Computed values

With ωB97M-V//ωB97X-D3(BJ), we obtain for the gas-phase dissociative electron attachment e⁻ + GaCpCl2 → GaCl2⁻ + Cp (remark: not checked against measurements) a thermochemical reaction threshold ΔE(0 K) of -0.53 eV.
Calculations on aqueous [MoO2(H2O)4]²⁺ (octahedral, singlet) with B3LYP-D4/C-PCM with 12 explicit outer waters yield an average Mo=O bond length of 1.696 Å, a mean bond length ⟨Mo–O_w⟩ of 2.127 Å, an average number of solute–outer water hydrogen bonds with the solute as donor of 8 and an avg. no. of H-bonds accepted from outer H₂O of 2.5.
With HSE06 on r2SCAN geometries, we obtain for a Zn atom (bonded to 4 O; 2.76 Å from the defect) (the higher in coupling of 2 such) at an O vacancy holding two H (charge +2; as one H on metal and a hydroxyl; the missing O was bonded to 2 In and 2 Zn; nearest metals In at 2.0 Å, Zn at 2.1 Å, In at 2.7 Å, Zn at 3.3 Å and Zn at 3.4 Å) in amorphous In-Zn oxide (In:Zn = 2:1) (remark: such values missed their lab check; a learned potential made the glass) a ⁶⁷Zn quadrupolar coupling constant C_Q of 21.8 MHz.
With a collision-limit estimate on r2SCAN-D4//PBE0-D3(BJ), we obtain for the gas-phase reaction [Li(OMe)]2 → 2 Li(OMe) (remark: not checked against measurements) a log10 of the upper-bound first-order rate constant (s⁻¹) in the high-pressure limit at 200 °C of -9.3, a log10 of the upper-bound first-order rate constant (s⁻¹) in the high-pressure limit at 300 °C of -4.8 and a log10 of the upper-bound first-order rate constant (s⁻¹) in the high-pressure limit at 400 °C of -1.6.
Calculations on the etch step *AlF + *NH + HF(g) + HF(g) → *AlF-F + *NH-H + HF(g) (HF splitting its H-F bond over AlF and NH, with a second HF as the proton's relay) on AlN(10-10) with each surface Al terminated by one F and each surface N by one H (cell area 0.93 nm²) with r2SCAN+rVV10 yield a Al-F distance at the transition state (a bond that the reaction forms) of 1.82 Å, a F-H distance at the transition state (a bond that the reaction forms) of 1.13 Å, a N-H distance at the transition state (a bond that the reaction forms) of 1.33 Å, a F-H distance at the transition state (a bond that the reaction breaks, shorter of two) of 1.16 Å, a F-H distance at the transition state (a bond that the reaction breaks, longer of two) of 1.18 Å and a lower bound on the imaginary frequency of the transition state of 937 cm^-1.
With r2SCAN+rVV10, we obtain for one Ne atom in OSG network (SiCOH) of composition Si32C16O48H32 whose bridging units are 25% CH2 (at the bottleneck of one simulation cell, in a ring of 9 Si, 3 C and 6 O atoms, centered 1 Å from the nearest atom of the unperturbed glass, shortest contact Ne–H 2.08 Å) (remark: not checked against measurements; the glass is a bond-switching model) a bottleneck energy of the easiest permeation path through the glass, relative to the permeant in vacuum of 0.44 eV, a diffusion energy barrier ΔE_diff (top of the easiest pathway through the glass, with the lowest-energy site as zero) of 0.59 eV and a ZPE correction to the permeation barrier of 0.02 eV.
With r2SCAN-D4/SMD//B3LYP-D4 with no outer waters, we obtain for the aqueous conversion of [Pb(H2O)6]²⁺ (distorted pentagonal pyramidal, singlet) to [Pb(H2O)4]²⁺ (seesaw, singlet) (any H2O consumed or released counted as liquid water) (remark: not checked against measurements) a ΔG° at 25 °C of 0.9 kJ mol⁻¹.
Calculations on an Os dopant on a Si site (Os(Si)) in α-quartz SiO2 (charge +1, spin 1/2, about C2 symmetry, nucleus: Si with 4 O at 1.59 to 1.67 Å, 3.18 Å from the atom with the most spin, mean of 2 alike) with HSE (remark: the isotropic part lacks core polarization) yield a ²⁹Si isotropic hyperfine coupling constant of -0.46 MHz and an anisotropic ²⁹Si hyperfine constant b (A∥ = a + 2b) of -0.61 MHz.
Calculations on a Si dopant on a Ga site (Si(Ga)) in GaN (charge +1, C3v symmetry, local vibrational mode: the highest of 5, 2-fold degenerate) with r²SCAN (remark: may lie within the host's longitudinal optical band) yield a fractional contribution of the defect's silicon atom to the kinetic energy of the mode of 0.25, a fractional contribution to the mode's kinetic energy from the largest contributor of 3 nitrogen atoms 1.78 Å from the defect's silicon of 0.22, a mode kinetic energy fraction on N at 1.78 Å from the defect Si atom (2nd highest value among 3 such neighbors) of 0.22 and a fraction of the mode's kinetic energy on an N atom 1.78 Å from the defect's Si (3rd largest fraction among 3 such atoms) of 0.09.
With r2SCAN ΔSCF on r2SCAN+rVV10 geometries, we obtain for a C atom (bonded to 3 H and N; one of 2 alike) of intact adsorbed HNMe2 on bare NiAl (110) substrate (adsorbed at a surface density of 1.08 × 10¹⁴ per cm²) (remark: not checked against measurements) an initial-state part of the C 1s shift (relative to C bonded to 3 H and N in gaseous HNMe2, after adding the adsorbate-free surface's work function) of 1.72 eV.
With r2SCAN-D4//ωB97X-D3(BJ), we obtain for electron-impact ion-pair formation from gas-phase GaCl2(AsH3) giving GaCl(AsH3)⁺ and Cl⁻ (remark: not checked against measurements) a thermochemical reaction threshold ΔE(0 K) of 7.16 eV.
With r2SCAN+rVV10, we obtain for t-phase HfO2 (P42/nmc) with 18.8% Sb (cation-site basis) and 4.69% compensating O vacancies (O-site basis) (fully relaxed, single Hf26Sb6O61 SQS) (remark: the tetragonal cell is distorted, and is tetragonal only on average) a mean atomic charge of Sb from Bader analysis of 2.00 e, a mean atomic charge of Hf from Bader analysis of 2.73 e and a mean atomic charge of O from Bader analysis of -1.36 e.
With PBE0-D3(BJ)//ωB97X-D3(BJ), we obtain for the gas-phase dissociative electron attachment e⁻ + BuPO3H2 → nBu + PO(OH)2⁻ (parent molecule: butylphosphonic acid) (remark: not checked against measurements) a thermochemical reaction threshold ΔE(0 K) of 1.55 eV.
With B2GP-PLYP-D3(BJ)//ωB97X-D3(BJ), we obtain for dissociative ionization of gas-phase ReF6 by electron impact to give ReF5⁺ + F + 2e⁻ (remark: not checked against measurements) a thermochemical reaction threshold ΔE(0 K) of 14.19 eV.
Calculations on amorphous In-Ga-Zn oxide (In:Ga:Zn = 10:1:1) with r²SCAN (remark: a learned potential made the glass; not checked against measurements) yield a mean m_e* of 0.200 m_0.
Calculations on an interstitial O2 molecule in amorphous Ga-Zn oxide (Ga:Zn = 1:2) (at a site beside a void where it rests at charge 0 as a triplet O2 molecule, with O bonded to no metal, and O bonded to no metal, Fermi level at the conduction band minimum, against O2 gas) with HSE (remark: a learned potential made the glass; not checked against measurements, and a related check on crystals missed; without dispersion; one site in one model; includes a lasting rearrangement of the glass) yield a defect formation energy, q = -2 of -1.15 eV.